Calculated properties

At the r2SCAN+rVV10 level, monoclinic LaAgCsBr6 (C2, no. 5) shows a zz component of the La electric-field-gradient tensor in its principal axis system of -10.6 ×10²¹ V/m², a ηQ(La) of 0.47, a La quadrupolar coupling constant CQ (absolute value) of 52.9 MHz and a highest ν_NQR(La) of 11.1 MHz. At the r2SCAN level, monoclinic AgBa5P (P21/m, no. 11) shows a zz component of the Ag electric-field-gradient tensor in its principal axis system of -4.08 ×10²¹ V/m², a ηQ(Ag) of 0.49, a zz component of the P electric-field-gradient tensor in its principal axis system of 0.44 ×10²¹ V/m² and a ηQ(P) of 0.14.